Simulation summary

orthorhombic RbTiWO5F(100) slab (space group #46) by r2SCAN (remark: perhaps lowered by a distortion) => surface energy 0.71 J/m²
monoclinic BiSbTe3 (space group #10) by r2SCAN+rVV10 => density 6.97 g/cm³, energy above competing phases 0 meV/atom, cohesive energy 2.77 eV/atom
pyroxene SrMnGe2O6 by r2SCAN+U+rVV10 => shear modulus 49 GPa, Young's modulus 128 GPa
tetragonal Fe2ReAl(001) slab (space group #123) by r2SCAN => surface energy 2.07 J/m²
rhombohedral Li4Mg(0001) slab (space group #166) by r2SCAN => work function 3.27 eV
triclinic In15ReSe16S8 (space group #1) by r2SCANh => magnetic moment 0.00 μB per atom
LiNbO3-type ZnSnO3 (space group R3c), (0001) surface by r2SCAN+rVV10 (remark: may be polar) => surface energy 1.81 J/m²
rhombohedral PbGe(BO3)2 (space group #148) by r2SCAN+rVV10 => density 6.05 g/cm³, energy above competing phases 34 meV/atom, cohesive energy 5.85 eV/atom